Simulation summary

When SrFe₃O(PO₄)₃ (#11) (at 600 K) is calculated with r2SCAN+U, the single-grain lattice thermal conductivity κl (a axis, 100 nm grain) is 1.1 W/(m·K), the intragrain lattice thermal conductivity along b for a grain size of 100 nm is 2.0 W/(m·K) and the phonon thermal conductivity in the c direction inside one 100 nm grain is 1.1 W/(m·K).

We ran r²SCAN on Ca₂SF₂ (#164) (at 300 K) and found that its single-grain lattice thermal conductivity κl (a axis, 100 nm grain) is 4.9 W/(m·K), its intragrain lattice thermal conductivity along b for a grain size of 100 nm is 4.9 W/(m·K) and its phonon thermal conductivity in the c direction inside one 100 nm grain is 6.0 W/(m·K).

We ran r²SCAN on Sr₂Ga₂O₅ (#61) (at 300 K) and found that its single-grain lattice thermal conductivity κl (a axis, 100 nm grain) is 1.6 W/(m·K), its intragrain lattice thermal conductivity along b for a grain size of 100 nm is 1.5 W/(m·K) and its phonon thermal conductivity in the c direction inside one 100 nm grain is 2.1 W/(m·K).

We ran r²SCAN on NaLiNb₂Se₄ (#164) (at 600 K) and found that its single-grain lattice thermal conductivity κl (a axis, 100 nm grain) is 4.2 W/(m·K), its intragrain lattice thermal conductivity along b for a grain size of 100 nm is 4.2 W/(m·K) and its phonon thermal conductivity in the c direction inside one 100 nm grain is 0.92 W/(m·K).